Simulation summary

formula  symmetry  theory  centroid of the occupied rhodium d states [eV]
TaRhGe  Pnma, orthorhombic  r²SCAN  -3.26
Rh2TiSn  Fm-3m  r²SCAN  -3.27